First-principles data

With r2SCAN, we obtain for Y3O2 (P-3m1) a surface energy of the lowest termination of the easiest face of 0.77 J/m² and a work function of the lowest termination of the easiest face of 2.51 eV.

Calculations on GaVO4 (C2/m, No. 12) with r2SCAN yield a share of the positive part of the expansion at 300 K that modes with a negative Grüneisen parameter cancel, by r2SCAN of 5 %.

With r2SCAN+rVV10, we obtain for ordered Hg0.25Zn0.75Te (P3m1, No. 156) a volume of 29.7 Å³/atom.

With r2SCAN, we obtain for Ag2MgSn3Se2S6 (R-3m) a shear modulus of 25 GPa and a Young's modulus of 67 GPa.

With r2SCAN+rVV10, we obtain for the (102) facet of chalcopyrite In0.5Ga0.5Sb a surface energy of 0.61 J/m2.

With HSEsol, we obtain for KLaMgTeO6 (P21/m, No. 11) a calculated least direct gap of 4.75 eV, a calculated band gap with spin-orbit coupling of 4.75 eV, a density of 5.80 g/cm³ and an energy above competing phases of -47 meV/atom.

With HSE06, we obtain for LiLa2BiO6 (P21/c) a formation energy of -2.40 eV/atom.

Calculations on Hf7O13(CO3) (P21) with HSE06 yield a calculated least direct gap of 5.89 eV.

With the study of adsorption in HSE06+D4 (starting from r2SCAN's structures), we obtain for the (0001) facet of TiTa6V12WS38 (P3, No. 143) an adsorption energy of C by HSE06+D4 of 3.56 eV, an adsorption energy of CH3 by HSE06+D4 of -0.53 eV and an adsorption energy of C less that of CH3 by HSE06+D4 of 4.09 eV.

Calculations on CaBiZnVO6 (P21/m) with HSE06 yield a calculated band gap of 4.39 eV.

Calculations on Sr2ScTaSi2O10 (P-1, No. 2) with HSE06 yield a static dielectric constant of 15.3.

With r2SCAN, we obtain for ZrTa2C3 (Immm, No. 71) a formation energy of -0.82 eV/atom.

Calculations on CaTa2F12 (P21, No. 4) with HSE06 yield a calculated band gap of 8.75 eV.

With r2SCAN, we obtain for HfTi2CN2 (Immm, No. 71) a formation energy of -1.64 eV/atom.

Calculations on LiHg2GaSe4 (Pna21) with r2SCAN yield a bulk modulus of 43 GPa.

Calculations on a neutral silicon monovacancy in Ac2Si2S7 (P21/c, No. 14) with r2SCAN yield a change of the net moment by a vacancy of 0.00 μB.

Calculations on the (0001) facet of NaTi5O4 (P63mc, No. 186) with r2SCAN+rVV10 yield a surface energy of 1.28 J/m2.

Calculations on KRh5P3 (P4/nmm) with r2SCAN yield a formation energy of -0.79 eV/atom.

Calculations on a neutral nitrogen monovacancy in SrHfN2 (P4/nmm, No. 129) (at the N-rich extreme) with r2SCAN yield a formation energy of 3.91 eV.

Calculations on La3CrRu9Rh2As36 (P-3, No. 147) with r2SCAN yield a density of 7.56 g/cm³, an energy above competing phases of 1 meV/atom, a cohesive energy of 4.23 eV/atom and a states at Fermi level of 0.04 per eV per atom.

With r2SCAN+rVV10, we obtain for the (001) surface of LiInHfS4 (P4122) a surface energy of 0.64 J/m2.

With r2SCAN, we obtain for Hf2Ti6WN9 (R3m, No. 160) a formation energy of -1.70 eV/atom.

With r2SCAN, we obtain for Ca3SiO (Pnma) a net magnetic moment of 0.00 μB/atom.

Calculations on the (10-10) facet of Mo2Ga2C (P63/mmc, No. 194) with r2SCAN yield a work function of 4.28 eV.